Simulation summary

Q: What does r²SCAN give for Sc3Pt8Ga19 [P63/mmc]?
A: The modulus of rigidity (G) is 44 GPa and the tensile modulus is 120 GPa.

Q: What does r²SCAN+rVV10 give for NiGeS [P213, #198]?
A: The net magnetization is 0.0 μB per atom.

Task: estimate the AMSET without the carriers' screening of phonons (r²SCAN's bands fitted to HSE06's, with spin-orbit coupling) result for Ba3GaN3 [P63/m, #176] (temperature: 900, bands: hse06, carriers: electrons, doping: 19).
Answer: μn at 900 K from AMSET 16 cm²/(V s), electron drift mobility along the second-best axis at T = 900 K from AMSET 20 cm²/(V s), Fröhlich scattering fraction for electrons in the impurity-free crystal at 900 K 99 %, polar optical phonon scattering rate of electrons in the pure crystal at 900 K 311.1 per ps, electron drift mobility μ computed using AMSET at a carrier density of 10¹⁹ cm⁻³ and 900 K 15 cm²/(V s) and n-type electrical conductivity from AMSET at a carrier density of 10¹⁹ cm⁻³ and T = 900 K 24 S/cm

Task: estimate the PBEsol result for Li4Ir [I4/m].
Answer: ΔHf 0.1 eV/atom

Q: What does r²SCANh give for BeCN2 [I-4m2]?
A: The ion-clamped dielectric constant is 3.41, the lowest zone-center optical phonon frequency is 371 1/cm and the highest optical phonon frequency for q → 0 including the nonanalytic term is 2338 1/cm.

Q: What does HSE06 with spin-orbit coupling where it matters, at 300 K give for ScSbS3 [Pnma] (carriers: electrons)?
A: The HSE06 electron DOS mass is 0.78 m_0.

Experimentally, KI (Pm-3m) has a bulk modulus of 10.1 GPa (CsCl structure, high-pressure phase, equation-of-state fit extrapolated to zero pressure, high-pressure X-ray diffraction).
Q: What does r²SCAN+rVV10 give for B2 KI?
A: The bulk modulus is 17 GPa.

Q: What does r²SCAN give for Ba3HfSn2S9 [P63/mmc]?
A: The ΔHf is -1.5 eV/atom.

Task: estimate the Meep, on r²SCAN result for Li2LuCu2Te4 [P-3m1, #164] (gap: HSE06, wavelength: 248, period: 100, width: 30, height: 150).
Answer: WGP ER (λ = 248 nm) 41.2 dB and WGP transmission T (λ = 248 nm) 41 %

Q: What does r²SCAN+rVV10 give for Y2Mg2Ru [I4/mmm, #139]?
A: The density is 4.60 g/cc, the energy relative to competing phases is -8 meV/atom, the cohesive energy Ec is 4.04 eV/atom and the DOS at the Fermi level is 0.47 per eV per atom.

Q: What does HSE06 give for BaSnGeSbAs [Pmm2]?
A: The net magnetization is 0.0 μB per atom.

Q: What does r²SCAN give for Co2Be9Al [P-4m2, #115]?
A: The volume is 8 Å³/atom.